formula, space group, method, enthalpy of formation [eV atom⁻¹]
AuNb2C, P63/mmc, PET-OMAD-S (machine-learned potential), -0.50